Calculated properties

According to r2SCAN+U, tetragonal WZn$_{2}$O$_{4}$ [P4$_{1}$22] has a net moment of 0.0 μB/atom.

According to r2SCAN, the (30-1) surface of NiCr2S4 [C2/m] has a surface energy of 0.7 J/m2.